Calculated properties

Task: estimate the PBEsol result for the (11-20) facet of CdSiCS (P3m1) (thickness t = 5.0 Å).
Answer: surface energy per unit area 0.85 J/m^2

Q: What does PBE0@PBE give for ordered Ca0.5Sr0.5O2 (I422)?
A: The computed Eg is 5.67 eV.

Q: What does PBEsol give for FeB-type titanium monosilicide?
A: The mean atomic volume is 14.5 A^3/atom.

Task: estimate the LDA+U result for cubic perovskite rubidium manganese fluoride.
Answer: maximum local spin moment 4.620 μ_B